Computed values

C10H2F4O2S (space group P-1) (at 2 GPa) was studied in evGW@r2SCAN, where its calculated band gap E$_{g}$ equals 5.99 eV.
Within HSEsol, Sb$_{4}$S$_{3}$ (space group R$\bar{3}$m) ((0001) biaxial strain, ε = +2%) is found to have a calculated band gap E$_{g}$ of 0.00 eV.
Within GGA-PBEsol, MnFe$_{3}$CoNi$_{3}$ (space group Imm2) (keeping the MnFe$_{3}$PtNi$_{3}$ lattice) is found to have a DOS within ~0.2 eV of E$_{F}$ of 1.166 states/eV per atom and a maximum site-projected spin moment of 2.894 Bohr magnetons.
Within HSE06 hybrid DFT, CuHfF$_{6}$ (space group R$\bar{3}$) is found to have a maximum site-projected spin moment of 0.893 Bohr magnetons.
Within HSE06 hybrid DFT, Mo2CrRuN4 (space group P3m1) (P3m1 order with 4% unlike pairs) is found to have a DOS within ~0.4 eV of E$_{F}$ of 0.391 states/eV per atom.
Within GGA-PBEsol, Ta$_{3}$V$_{4}$ (space group I4/mmm) is found to have a bulk modulus of 200 GPa.
Within HSE06+D3(BJ), Mo$_{3}$VS$_{8}$ (space group P$\bar{6}$m2) ((0001) biaxial strain, ε = -1.5%) is found to have a total magnetic moment per atom of 0.08 μ_B/atom.
MgCdSc$_{3}$Ag (space group I4/mmm) ((110) biaxial strain, ε$_{∥}$ = +2%, ε$_{⊥}$ = 0) was studied in r2SCAN meta-GGA, where its average nearest-neighbor distance ⟨d$_{NN}$⟩ equals 3.043 Å, its minimum first-shell distance around Sc equals 2.995 Å and its maximum first-shell bond length around scandium equals 3.774 Å.
Within HSE06 hybrid DFT, Mg$_{4}$PdZn$_{2}$ (space group R$\bar{3}$m) (keeping the Mg$_{4}$PdAu$_{2}$ lattice) is found to have a DOS within ~0.2 eV of E$_{F}$ of 0.279 states/eV per atom.
Within r2SCAN meta-GGA, Ta$_{3}$WCo$_{8}$ (space group R3m) (ferromagnetically ordered) is found to have a total magnetic moment per atom of 1.11 μ_B/atom.
La$_{4}$MgIn$_{3}$ (space group R$\bar{3}$m) was studied in rev-vdW-DF2, where its volume per atom equals 31.1 Å³ per atom.
Cu4In3Sn3Sb2 (space group R3m) was studied in MACE-MPA-0 (machine-learned potential), where its E$_{form}$ equals 0.02 eV/atom.